Calculated properties

## O vacancy with added N near the interface of SiO2 on the (001) surface of Si (model 2), in the silicon, 0.8 Å away from interface 1
DFT-HSE06 results
remark: one site in one model; one charge is only metastable; includes a wider rearrangement of the stack; its depth differs with its charge; this method missed its lab check
E(0/-1) − EV, with EV of Si: 1.18 eV

## complex of hydrogen with silicon-site gold close to where Si4O5N2 meets (001)-oriented Si, in the silicon, 3.4 Å away from interface 1
DFT-r2SCAN results
remark: one site in one model; not checked against measurements
E(0/-1) − EV, with EV of Si: 0.53 eV

## V_Si near the interface of HfO2-capped SiO2 on Si(110), 4.4 Å into the Si from interface 4, the lower (110) face of Si against SiO2, at a site bonded to 4 Si
DFT-r2SCAN results
remark: one site in one model; one charge is only metastable; a nearby site is lower; a lower state of another sort isn't counted; a broken-symmetry spin state; the same calculation in HSE06 missed its lab check
E(+1/0) − EV, with EV of Si: -0.08 eV

## interstitial hydrogen near the interface between HfO2 and Si(001), 0.1 Å into the amorphous HfO2 from interface 2, the lower (001) face of Si against HfO2, bonded to 1 O at charge +1, bonded to 1 H at charge -1
HISS results
remark: one site in one model; the defect moves or rebonds away from this site; its depth differs with its charge; the same calculation in HSE06 missed its lab check
E(+1/-1) − EV, with EV of Si: 1.26 eV